tetragonal NbNi$_6$Te$_2$ (I4mm, no. 107)
functional: DFT-r2SCAN
Te 5p orbital occupancy per atom: 4.3
occupied Te 5p band center relative to the Fermi level: -4.62 eV

tetragonal LaSbOSe$_2$ (P4/nmm, no. 129)
functional: r2SCAN+rVV10
Sb 5p orbital occupancy per atom: 2.2
occupied Sb 5p band center relative to the Fermi level: -3.82 eV
O 2p orbital occupancy per atom: 4.7
occupied O 2p band center relative to the Fermi level: -3.18 eV
Se 4p orbital occupancy per atom: 4.5
occupied Se 4p band center relative to the Fermi level: -2.65 eV

NaSr2UF8 (I4/mmm)
functional: r2SCAN+U
U 6d orbital occupancy per atom: 0.9
VBM-referenced center of mass of the occupied U 6d partial DOS: -7.45 eV
U 5f orbital occupancy per atom: 3.2
VBM-referenced center of mass of the occupied U 5f partial DOS: -0.01 eV
F 2p orbital occupancy per atom: 5.7
VBM-referenced center of mass of the occupied F 2p partial DOS: -6.70 eV

orthorhombic Ti$_3$Ni$_2$Si$_3$ (Cmcm, no. 63)
functional: DFT-r2SCAN
Ti 3d orbital occupancy per atom: 3.0
occupied Ti 3d band center relative to the Fermi level: -1.83 eV
Ni 3d orbital occupancy per atom: 8.9
occupied Ni 3d band center relative to the Fermi level: -2.70 eV
Si 3p orbital occupancy per atom: 3.2
occupied Si 3p band center relative to the Fermi level: -3.77 eV

tetragonal Ba$_5$Ge$_2$Si (I4/mcm, no. 140)
functional: DFT-r2SCAN
Si 3p orbital occupancy per atom: 4.2
occupied Si 3p band center relative to the Fermi level: -1.04 eV

monoclinic ZnIn$_5$Ga (C2/c, no. 15)
functional: DFT-r2SCAN
Zn 3d orbital occupancy per atom: 10
occupied Zn 3d band center relative to the Fermi level: -7.59 eV
In 5s orbital occupancy per atom: 1.3
occupied In 5s band center relative to the Fermi level: -4.72 eV
In 5p orbital occupancy per atom: 1.8
occupied In 5p band center relative to the Fermi level: -3.63 eV

monoclinic Ca$_2$MoN$_3$ (C2/c, no. 15)
functional: DFT-r2SCAN
Mo 4d orbital occupancy per atom: 4.1
occupied Mo 4d band center relative to the Fermi level: -4.97 eV
N 2p orbital occupancy per atom: 4.3
occupied N 2p band center relative to the Fermi level: -3.96 eV

NbPd4Au (C2/m)
functional: DFT-r2SCAN
Nb 4d orbital occupancy per atom: 4.0
occupied Nb 4d band center relative to the Fermi level: -2.91 eV
Pd 4d orbital occupancy per atom: 9.3
occupied Pd 4d band center relative to the Fermi level: -3.03 eV
Au 5d orbital occupancy per atom: 9.6
occupied Au 5d band center relative to the Fermi level: -4.83 eV

monoclinic Na$_3$Pa$_2$NpSe$_6$ (C2/m, no. 12)
functional: r2SCAN+rVV10
Se 4p orbital occupancy per atom: 4.6
occupied Se 4p band center relative to the Fermi level: -3.77 eV

orthorhombic Ti$_8$MnAl$_2$ (Immm, no. 71)
functional: DFT-r2SCAN
Ti 3d orbital occupancy per atom: 2.9
occupied Ti 3d band center relative to the Fermi level: -1.35 eV
Mn 3d orbital occupancy per atom: 6.0
occupied Mn 3d band center relative to the Fermi level: -1.84 eV
Al 3p orbital occupancy per atom: 2.7
occupied Al 3p band center relative to the Fermi level: -2.26 eV

Na3AgCl6 (P21/c)
functional: r2SCAN+rVV10
Ag 4d orbital occupancy per atom: 9.3
VBM-referenced center of mass of the occupied Ag 4d partial DOS: -4.06 eV
Cl 3p orbital occupancy per atom: 5.6
VBM-referenced center of mass of the occupied Cl 3p partial DOS: -1.62 eV

orthorhombic Cr$_2$ZrO$_7$ (Pnnm, no. 58)
functional: r2SCAN+U
Cr 3d orbital occupancy per atom: 3.9
occupied Cr 3d band center relative to the Fermi level: -5.10 eV
Zr 4d orbital occupancy per atom: 1.7
occupied Zr 4d band center relative to the Fermi level: -4.98 eV
O 2p orbital occupancy per atom: 4.8
occupied O 2p band center relative to the Fermi level: -4.20 eV